Computed values

Crystal & Space group & System & Functional & Electron effective mass [m_e] \\
\hline
Y2O2BrI & P4mm & sheet, 1 layer & LDA & 2.80 \\